Calculated properties

We ran DFT (r2SCAN) on orthorhombic dicobalt silicide and found that its heat of formation is -0.32 eV/atom. Experiment gives Co2Si (Pnma) a formation enthalpy of -117.2 kJ/mol (298 K).